Calculated properties

formula & symmetry & system & functional & remark & result \\
\hline
beta-MgPd3 & Pm-3m & - & PBEsol & - & a-axis length 3.9062 Å \\
underdense amorphous InGaZnO4 of density 4.75 g/cm³ & - & In atom (bonded to 6 O; 2.72 Å from the defect) at interstitial H (charge +1; as a hydroxyl; nearest metals Ga at 2.4 Å, In at 2.7 Å, Ga at 3.3 Å, Zn at 3.5 Å and Ga at 3.7 Å) & LAK on r2SCAN geometries & such values missed their lab check, which had only other elements; a learned potential made the glass & C_Q (e²qQ/h) of ¹¹⁵In -234 MHz \\